{"formula": "reaction MoH2Cp2* → MoH2(Cp)* + (Cp)* on Mo(110) precovered with 10.3 CO per nm²", "case": "periodic surface cell of 1.75 square nanometres", "xc": "r²SCAN+rVV10//rev-vdW-DF2", "remark": "the same calculation in rev-vdW-DF2 missed its lab check on clean surfaces' barriers; the saddle has no imaginary mode on a rigid slab; any barrier to entering the layer is left out", "TS energy vs. gas-phase reactant [eV]": -2.30}
{"formula": "the reaction Ru(cymene)(tmm)* → Ru(cyclo[C(CH(CH3)2)CHCHC(CH2)CHCH])(tmm)* + H* on Ru(0001) precovered with 7.5 NH per nm²", "case": "1.59 nm² cell, cymene: p-cymene, tmm: trimethylenemethane", "xc": "rev-vdW-DF2", "remark": "this method missed its lab check on clean surfaces' barriers; the layer has a lower arrangement that the search missed; any barrier to entering the layer is left out", "TS energy vs. gas-phase reactant [eV]": -0.22}